Calculated properties

Ba3SrBi2O (space group Immm, No. 71); HSE06; formation energy: -1.61 eV/atom
CaCl4 (space group P-1, No. 2); PBEsol (remark: doubtful); electron effective mass: 1.06 m_e